First-principles data

WPt (P4/mmm) was studied in DFT-PBEsol, where its average volume per atom equals 15.1 Å³/atom.